First-principles data

formula  space group  method  formation energy [eV/atom]
V4Am3SrO16  P-4m2, tetragonal  DFT-r2SCAN  -2.96
Fe38O39  P-1, triclinic  r2SCAN+U  -1.44
CuPd6Nb  P4/mmm, tetragonal  DFT-r2SCAN  -0.30
TlRbGe2Br6  C2/c, monoclinic  r2SCAN+rVV10  -0.93